{"compound": "molybdenum trichloride (MoCl3)", "space_group": "P6_3/mcm", "method": "r2SCAN+rVV10", "formation energy [eV/atom]": -1.16, "experiment": "MoCl3 (phase not stated): formation enthalpy -92.5 kcal/mol, or -1 eV/atom (298 K)"}
{"compound": "Li2ZnGe", "space_group": "P63/mmc", "method": "PBE", "formation energy [eV/atom]": -0.35}
{"compound": "potassium platinum phosphide (K2PtP2)", "space_group": "Cmcm", "method": "PBE", "formation energy [eV/atom]": -0.35}
{"compound": "cerium rhodium silicide (CeRh2Si)", "space_group": "Cmcm", "method": "PBE", "formation energy [eV/atom]": -0.99}
{"compound": "francium cobalt oxide (Fr2CoO3)", "space_group": "C2/m", "method": "r2SCAN+U", "formation energy [eV/atom]": -1.30}
{"compound": "potassium manganese sulfide (KMnS2)", "space_group": "C2/c", "method": "r2SCAN", "formation energy [eV/atom]": -1.14}
{"compound": "lutetium bismuth tungsten oxide (LuBiWO6)", "space_group": "Cc", "method": "HSE06", "formation energy [eV/atom]": -2.34}
{"compound": "cesium thallium iridium oxide (Cs2Tl2IrO4)", "space_group": "C2/m", "method": "r2SCAN+rVV10", "formation energy [eV/atom]": -1.07}
{"compound": "Ta3Os5 intermetallic", "space_group": "P4/mmm", "method": "PBE", "formation energy [eV/atom]": -0.09}
{"compound": "CaNiGa2 intermetallic", "space_group": "Cmcm", "method": "PBE", "formation energy [eV/atom]": -0.50}
{"compound": "ordered Rb0.5Na1.5PtC2", "space_group": "Pm", "method": "r2SCAN+rVV10", "formation energy [eV/atom]": -0.06}
{"compound": "copper zinc germanium selenide (Cu2ZnGeSe4)", "space_group": "I-4", "method": "r2SCAN", "formation energy [eV/atom]": -0.44}